Computed values

Formula & System & Functional & Remark & Average length of the stretching bonds [Å] & Interatomic force constant along the bond axis, from the Cartesian Hessian [eV/Å²] \\
\hline
α-cristobalite SiO2(101) slab bearing 4.9 single silanols (≡Si-OH) per square nanometer of surface & band of the Mo-O stretch of OH bonded to Mo (mixed with the torsion of OH bonded to Mo; 2 modes per cell) at the reacting site after the step O-MoOCl3* + H2O → O-MoOCl2(OH)* + HCl (earlier: MoOCl4 binds at O-H and loses Cl as HCl), simulation cell of 1.6 nm² & r2SCAN+rVV10 & the product may have lower forms & 1.826 & 24.6 \\